First-principles data

Within r2SCAN on HSE06 geometries, the V$_\text{O}$–V$_\text{O}$ pair in monoclinic zirconia (P2$_{1}$/c) (charge +1, spin 1/2, on the O site with 4 Zr at a mean 2.21 Å and the O site with 3 Zr at a mean 2.09 Å, about C1 symmetry, nucleus: Zr with 7 O at 2.05 to 2.28 Å, 6.3 Å from the atom with the most spin) (remark: hardly checked against measurements for such a metal; the orbital term is left out, and may be large; the isotropic part lacks core polarization; in a test radical the isotropic part was over 25% off the all-electron value) is found to have an anisotropic component (A∥ − A$_{iso}$)/2 of the ⁹¹Zr hyperfine tensor of -0.53 MHz.